First-principles data

compound; case; theory; remark; reaction barrier measured from the adsorbed reactant [eV]
reaction Ru(tmm)(CO)2* → Ru(tmm)(CO)* + CO* on Ru/Si-terminated CsCl-type RuSi(110); tmm: trimethylenemethane; optB88-vdW//rev-vdW-DF2; the same calculation in rev-vdW-DF2 missed its lab check; 0.33